Calculated properties

[LDA+U] HfSiO4 in R-3m: hole mass (harmonic mean over directions) = 0.931 m_e
[GGA-PBEsol] InLiH2F2 in R3m: hole mass (harmonic mean over directions) = 0.800 m_e
[GGA-PBEsol] InGaAl₂N₄ in P4̄2m, #111, -1.6% uniaxial deformation along [001]: hole mass (harmonic mean over directions) = 0.486 m_e, energy relative to the unstrained cell = 1.320 meV/atom, uniaxial stress, positive in tension = -2.121 GPa
[DFT-LDA] GaB₃P₄ in P4̄3m, #215: hole mass (harmonic mean over directions) = 0.244 m_e
[MS2] ZrGeSi₂O₈ in C2/m, #12, P = 2 GPa: hole mass (harmonic mean over directions) = 1.496 m_e
[GGA-PBEsol] GaLu₃O₆ in R3, #146 (remark: doubtful): hole mass (harmonic mean over directions) = 2.362 m_e
[r²SCAN] GeBi2Se2Te2 in R3m: hole mass (harmonic mean over directions) = 0.157 m_e
[PBE+D3(BJ)] LuTaCl₈ in P2, #3 (remark: doubtful): hole mass (harmonic mean over directions) = 2.292 m_e
[optB88-vdW] alpha-gallium oxide, -3% equibiaxial strain in (0001): hole mass (harmonic mean over directions) = 1.238 m_e
[GGA-PBE] potassium metasilicate in Cmc2₁, #36 (remark: doubtful): hole mass (harmonic mean over directions) = 8.961 m_e
[GGA-PBE] K2Li8NbSbO10 in P1: hole mass (harmonic mean over directions) = 2.554 m_e
[TPSS] Ti₃SnO₈ in R3̄, #148: hole mass (harmonic mean over directions) = 0.756 m_e
[GGA-PBE] Cs₂SnPbCl₃Br₃ in Pm, #6, P = 4.5 GPa: hole mass (harmonic mean over directions) = 0.216 m_e
[GGA-PBE] Si2GeO6 in C222 (remark: doubtful): hole mass (harmonic mean over directions) = 2.857 m_e
[r²SCAN] MgCd₃ZnTe₅ in Cm, #8, +2% equibiaxial strain in (001): hole mass (harmonic mean over directions) = 0.270 m_e, energy relative to the unstrained cell = 4.244 meV/atom, mean in-plane stress, positive in tension = 1.060 GPa
[LAK] Li₂BiNbO₆ in Amm2, #38, +1.5% uniaxial deformation along [010]: hole mass (harmonic mean over directions) = 3.167 m_e